Computed values

| crystal | symmetry | case | functional | remark | result |
|---|---|---|---|---|---|
| Cr$_{3}$Re$_{7}$ | P3m1, trigonal | - | r2SCAN | - | formation energy 0.3 eV atom⁻¹ |
| LiNbO3-type TiFeO$_{3}$ | - | +1.5% biaxial strain in the (0001) plane | LDA | - | net spin moment 0.8 Bohr magnetons per atom |
| Fe$_{2}$PtPd | P4/mmm, tetragonal | - | PBEsol | - | lattice constant a 3.793 angstrom; length of lattice vector c 3.694 angstrom; density 12.91 g/cm3; ⟨d$_{NN}$⟩ 2.647 angstrom; smallest first-neighbour distance of platinum 2.647 angstrom; maximum distance from Pt to its first-shell neighbors 2.682 angstrom |
| ZrTiO4 | I-4m2 | +2% biaxial strain in the (001) plane | PBE | - | hole effective mass m$_{h}$* harmonically averaged over directions 2.486 mₑ; strain energy 7.824 meV atom⁻¹; avg. in-plane stress (+ = tension) 4.749 GPa |
| NaLiBi2O6 | R3 | - | PBEsol | doubtful | hole effective mass m$_{h}$* harmonically averaged over directions 4.687 mₑ |
| Ca3P2As4Cl4 | P3m1 | - | rev-vdW-DF2 | - | formation energy -0.8 eV atom⁻¹ |
| VO$_{2}$ | I4/m, tetragonal | at 15 GPa | PBE | doubtful: the average over energy may be far from the value at the Fermi level itself, and can even change the other way | DOS near E$_{F}$ (about ±0.4 eV) 0.443 states/eV per atom; spin polarization near E$_{F}$ 74.90 % |
| Ge3N4 | I-43d | - | PBE0@PBE | - | calculated band-gap energy 4.2 eV |
| PbS | - | 2D sheet | LDA | - | hole effective mass m$_{h}$* harmonically averaged over directions 0.160 mₑ; mean in-plane stiffness (2D Young's modulus) 57.95 N/m |
| CuAu-ordered Ga2AsSb | P-4m2 | - | PBEsol | doubtful | C$_{44}$ 42.34 GPa; Poisson's ratio (Voigt–Reuss–Hill average) 0.270; theoretical Vickers hardness (H$_{v}$, empirical model) 4.849 GPa; polycrystalline P-wave velocity 4.322 km/s; speed of sound (shear waves, polycrystal) 2.426 km/s; elastic Debye temperature θ$_{D}$ 272.8 K |
| Ga$_{2}$AlSb$_{3}$ | P3m1, trigonal | - | PBE0@PBE | - | calculated band-gap energy 1.6 eV |
| Sm$_{3}$Mn$_{4}$Si$_{4}$ | Immm, orthorhombic | - | PBE | - | mean atomic volume 18 Å³/atom |